Crystal & System & Theory & Remark & Vertical -1 → -2 transition level above the valence band maximum of orthorhombic Hf$_{0.5}$Zr$_{0.5}$O$_2$ [eV] & Relaxation energy after the vertical transition from charge -1 to -2 [eV] & Vertical -2 → -1 transition level above the valence band maximum of orthorhombic Hf$_{0.5}$Zr$_{0.5}$O$_2$ [eV] & Relaxation energy after the vertical transition from charge -2 to -1 [eV] & Mass-weighted structural difference between the equilibrium geometries in charge states -1 and -2 [amu^½ Å] \\
\hline
O vacancy close to the o-Hf$_{0.5}$Zr$_{0.5}$O$_2$(100)/a-Al$_2$O$_3$ heterointerface & site bonded to 1 Hf and 2 Zr, 5.9 Å on the orthorhombic Hf$_{0.5}$Zr$_{0.5}$O$_2$ side of interface 1 & HSE & one site in one model; a metastable level; this method missed its lab check; includes rebonding & 5.84 & 0.87 & 4.17 & 0.81 & 6.1 \\